{"compound": "α-cristobalite SiO2(101) surface with 4.9 single silanol groups per nm²", "system": "N atom (in C12H31AlN3; bonded to 2 C and Al; accepting an H bond from O) of reacted Al(NEt2)3 (turned into C12H31AlN3 (with H from the slab, on O)), coverage 0.61 per nm²", "method": "r²SCAN+rVV10", "remark": "other products may be lower", "distance from N to its nearest bonded C neighbour [Å]": 1.47, "longest N–C bond length [Å]": 1.48, "d(N–Al) [Å]": 1.86, "r(H···A) as hydrogen-bond acceptor from O–H [Å]": 1.61, "vertical position with respect to the top non-H surface atom prior to adsorption [Å]": 2.0}